{"compound": "fluorinated m-HfO2(-111) with 18.3 F/nm²", "system": "ligand transfer F* + CH3COOH → CH3COO* + HF, which hands CH3COO to a top Hf atom (originally bonded to 5 F and 3 O), 1.31 nm² cell", "method": "r2SCAN+rVV10", "remark": "other bonds change too; the saddle may be that of another motion; the starting site has a lower form; the surface is metastable, as it has a lower form", "ZPE correction to the activation energy from the adsorbed state [eV]": -0.07, "zero-point contribution to the energy of the transition state above the separated reactants [eV]": 0.00}
{"compound": "hydroxylated (0001) surface of hexagonal La2O3 with 10.0 OH groups per nm²", "system": "Cl atom (in ClF, which has no bond to the surface; bonded to F; accepting an H bond from O) of reacted ClF3 (split into ClF2 (on La) and F (on La)), coverage 0.83 per nm²", "method": "r2SCAN+rVV10", "remark": "one of several forms of this termination; the surface is metastable, as it has a lower form; other products may be lower", "Cl-F bond distance [Å]": 1.74, "H-bond distance as acceptor, measured to the H on the donor O [Å]": 2.24, "vertical position with respect to the top non-H surface atom prior to adsorption [Å]": 1.7}
{"compound": "nickel disilicide (NiSi2)", "space_group": "#225", "system": "Cu diffusion by exchange with a vacancy, on Si's site, paired with a vacancy of Si", "method": "optB86b-vdW on r2SCAN geometries", "remark": "the same calculation in r2SCAN missed its lab check", "activation energy of diffusion at a fixed vacancy concentration [eV]": 1.64}
{"compound": "bixbyite scandium sesquioxide", "system": "In diffusing interstitially, path: the lowest for long-range travel, charge +3", "method": "r2SCAN", "remark": "a rival form or path lies close; not checked against measurements", "volume of migration, defined as +∂Em/∂p [Å³]": 7.5, "rate of change of the diffusion barrier with equibiaxial tensile strain in the (001) plane, lowest value over orientations [meV/%]": -120, "maximum ∂Em/∂ε_biax over orientations, (001) plane, tensile strain positive [meV/%]": -67, "smallest signed change in migration barrier per unit tensile strain over all orientations, uniaxial stress along [110] [meV/%]": -68, "highest change in migration barrier per unit tensile strain over all orientations, uniaxial stress along [110] [meV/%]": -2}
{"compound": "amorphous indium gallium zinc oxide with an atomic ratio of In:Ga:Zn = 2:3:1", "system": "Ga atom (bonded to 4 O at 1.81 to 1.87 Å) (the higher in coupling of 2 such), defect-free, quenched sample 4", "method": "LAK on r2SCAN geometries", "remark": "such values missed their lab check; a learned potential made the glass", "⁷¹Ga C_Q [MHz]": 19.5}
{"compound": "Si(100)-2×1 with the dangling bond of every dimer atom saturated by one Cl", "system": "etch step Cl(g) → Cl (on the site's own Si and its neighbour Si), with the surface's Si-Si (the named bond) parted (the first reaction of Cl• near the Si-Si dimer bond of (*Si)2(*SiCl)SiCl; doped with As; As in place of a subsurface Si, two bonds from the site), 1.18 nm² cell", "method": "r2SCAN+rVV10", "remark": "this method missed its lab check on barriers; another bond may react more easily; for very heavy doping, and the dopant's effect is uncertain by about 0.1 eV; no saddle was found; semilocal DFT tends to lower or remove radicals' barriers", "forward barrier from the starting geometry of the path [eV]": 0.00}
{"compound": "a-InZnO (In:Zn = 1:1)", "system": "O atom (bonded to 2 In and 2 Zn; 3.52 Å from the defect) at interstitial H (charge +1; as a hydroxyl; nearest metals Zn at 2.3 Å, Zn at 2.3 Å, Zn at 2.6 Å, In at 2.6 Å and In at 2.8 Å)", "method": "r2SCAN", "remark": "not checked against measurements; a learned potential made the glass; without the cell's charged background, about 0.2 eV higher per unit of positive charge; with the core hole its sign may differ", "initial-state O 1s core-level binding energy shift relative to the O average in the defect-free film [eV]": 0.30, "initial-state O 1s core-level binding energy shift relative to the same atom in the defect-free structure [eV]": 0.10}
{"compound": "[TiF(H2O)5]²⁺(aq) ⇌ [TiF(OH)(H2O)4]⁺(aq) + H⁺(aq)", "method": "ωB97M-V/C-PCM//B3LYP-D4 with no outer waters and a literature proton hydration energy", "remark": "the same calculation in ωB97M-V/SMD missed its lab check", "negative base-10 logarithm of the acid dissociation constant at 25 °C": -5.8}